At the DFT (r2SCAN) level, an O atom (bonded to 2 In and 2 Zn; 3.93 Å from the defect) at interstitial H (charge -1; as a hydroxyl; nearest metals Ga at 2.4 Å, In at 2.5 Å, In at 2.8 Å, In at 3.2 Å and Zn at 3.3 Å) in amorphous InGaZnO4 (cooled at 3 K/ps) (remark: such values missed their lab check; a learned potential made the glass; it may ionize in a larger cell; metals trap two of the electrons, and in HSE06 such forms are almost never as stable as charge +1; includes a lasting rearrangement of the glass) shows a nuclear quadrupole coupling constant C_Q of ¹⁷O of 2.00 MHz and an asymmetry η_Q of the quadrupole coupling tensor of 0.62.
At the HSE06 on r2SCAN geometries level, an O atom (bonded to 3 In and 1 Zn; 2.60 Å from the defect) at interstitial H (charge +1; as a hydroxyl; nearest metals Zn at 2.3 Å, In at 2.5 Å, Zn at 2.6 Å, In at 2.6 Å and In at 2.8 Å) in a-InGaZnO (In:Ga:Zn = 2:2:1) (remark: such values missed their lab check; a learned potential made the glass) shows a nuclear quadrupole coupling constant C_Q of ¹⁷O of -2.85 MHz.